Computed values

We ran r2SCAN with HSE06 band edges on C substituting for N in BeGe2N4Zn in No. 82 (remark: further charges may be stable) and found that its zero-phonon line for electron capture in charge state 0 is 2.22 eV, its E_rel (e⁻ capture at q = 0) is 0.59 eV, its average phonon energy for electron capture in charge state 0 is 72 meV, its Huang–Rhys factor (lower bound) for electron capture in the 0 charge state is 8.3, its classical nonradiative multiphonon (NMP) barrier for electron capture in charge state 0 is 1.12 eV and its emission maximum assuming radiative electron capture by a center of charge 0 is 1.63 eV.
When As4BeSn2Zn(001) in No. 121 (top layer a half-occupied layer of BeZn, then 2 As) is calculated with r2SCAN meta-GGA, the average surface energy of the two slab faces is 0.84 J/m^2 and the azimuthally averaged mean surface stress (tensile > 0) is 0.3 N/m.
When FGeN in No. 36 is calculated with r2SCAN+rVV10, the layer thickness between outermost atomic planes is 4.57 angstrom, the bulk layer spacing d is 4.82 angstrom and the shortest interlayer contact is 2.59 angstrom.
We ran r2SCAN with HSE06 band edges on N on O's site in BaSb2O6 in P-31m and found that its E(+1/0) - E_VBM is 1.43 eV, its E_CBM - E(+1/0) is 3.40 eV, its E(0/-1) - E_VBM is 3.00 eV and its E_CBM - E(0/-1) is 1.83 eV.